DFT results

Q: What does r2SCAN give for rhombohedral USn (R-3m, rhombohedral) (uniaxial strain ε = +1.6% along [0001])?
A: The net magnetization is 1.19 μ_B/atom.

Task: estimate the LDA result for CoNi2Al (P4/mmm) (on the lattice of CoNi2Ga).
Answer: net magnetization 0.40 μ_B/atom

Task: estimate the TPSS result for trigonal NiRuF6 (P312, trigonal).
Answer: net magnetization 0.50 μ_B/atom

Task: estimate the mBEEF result for RbPrSe2 (R-3m) (at 0.5 GPa).
Answer: net magnetization 0.50 μ_B/atom

Q: What does PBEsol give for Cs2IrF6 (P-3m1)?
A: The net magnetization is 0.11 μ_B/atom.

Q: What does r2SCAN give for hexagonal TaNbCo4 (P6_3mc, hexagonal)?
A: The net magnetization is 1.21 μ_B/atom.

Q: What does HLE17 give for monoclinic NaMnO2 (P2/c, monoclinic) (uniaxial strain ε = +1.5% along [001])?
A: The net magnetization is 0.00 μ_B/atom.

Q: What does LDA give for tetragonal CaV2In4 (I4/mmm, tetragonal) (keeping the CaTi2In4 lattice)?
A: The net magnetization is 0.11 μ_B/atom.

Q: What does r2SCAN give for NaRuBiSbO6 (R3) (+2.4% biaxial strain in the (0001) plane, other dimensions held)?
A: The net magnetization is 0.10 μ_B/atom.

Q: What does HSE06 give for rhombohedral Mn2SbBi (R-3m, rhombohedral)?
A: The net magnetization is 2.05 μ_B/atom.

Q: What does SCAN give for MoZrTi2O8 (P422) (at 4.5 GPa)?
A: The net magnetization is 0.17 μ_B/atom.

Task: estimate the EV93 result for tetragonal Ba2OsAs2 (I4/mmm, tetragonal).
Answer: net magnetization 0.05 μ_B/atom

Task: estimate the r2SCAN result for trigonal BaCa2CuSi2O8 (P-3m1, trigonal).
Answer: net magnetization 0.07 μ_B/atom

Q: What does r2SCAN give for cubic Fe13Ge3 (Pm-3m, cubic) (+1.5% biaxial (001) strain at constant perpendicular cell length)?
A: The net magnetization is 2.13 μ_B/atom.

Q: What does WC give for tetragonal MnCuGa2 (P4/mmm, tetragonal)?
A: The net magnetization is 0.59 μ_B/atom.

Q: What does rVV10 give for rhombohedral CaSb2RuO6 (R3, rhombohedral) (uniaxial strain ε = -4.5% along [0001])?
A: The net magnetization is 0.20 μ_B/atom.

Q: What does LDA give for trigonal Co2Ga2Se5 (P-3m1, trigonal)?
A: The net magnetization is 0.12 μ_B/atom.

Task: estimate the PBE result for orthorhombic ScV2BSi (Cmcm, orthorhombic).
Answer: net magnetization 0.00 μ_B/atom

Q: What does r2SCAN give for cubic PuSe (Pm-3m, cubic)?
A: The net magnetization is 3.00 μ_B/atom.

Task: estimate the HSE06 result for FeAg2ZnO4 (P2/m) (spins up-up-down).
Answer: net magnetization 0.08 μ_B/atom

Task: estimate the r2SCAN result for AgSnZnMnSe4 (C2) (spins 120° spiral).
Answer: net magnetization 0.00 μ_B/atom

Task: estimate the PBEsol result for tetragonal Ca2LuCo7P3 (I-4m2, tetragonal).
Answer: net magnetization 0.14 μ_B/atom

Q: What does optPBE-vdW give for RhNi6Au (P4/mmm)?
A: The net magnetization is 0.54 μ_B/atom.

Q: What does PBEsol+SOC give for NiAgF4 (Cmmm)?
A: The net magnetization is 0.18 μ_B/atom.

Q: What does r2SCAN give for orthorhombic BaVS3?
A: The net magnetization is 0.16 μ_B/atom.

Task: estimate the LDA result for tetragonal FePd2Rh (I-4m2, tetragonal).
Answer: net magnetization 0.87 μ_B/atom

Q: What does r2SCAN give for rhombohedral H6VO3F3 (R3m, rhombohedral) (at p = 1.5 GPa)?
A: The net magnetization is 0.15 μ_B/atom.

Q: What does OFR2 give for tetragonal MnIr5Al4 (P4/mmm, tetragonal)?
A: The net magnetization is 0.44 μ_B/atom.

Q: What does r2SCAN-L give for tetragonal Co6PtPd (P4/mmm, tetragonal) (uniaxial strain ε = +3.6% along [110])?
A: The net magnetization is 1.42 μ_B/atom.

Task: estimate the rev-vdW-DF2 result for orthorhombic MnTe2 (Cmce, orthorhombic) (biaxial ε_∥ = +0.8%, (001) plane).
Answer: net magnetization 0.93 μ_B/atom

Q: What does PBEsol give for tetragonal Fe7Pd9 (I4/mmm, tetragonal) (biaxial ε_∥ = +0.5%, (110) plane) (remark: not the ground state)?
A: The net magnetization is 0.24 μ_B/atom.

Task: estimate the AM05 result for trigonal Cs2ReF6 (P-3m1, trigonal).
Answer: net magnetization 0.33 μ_B/atom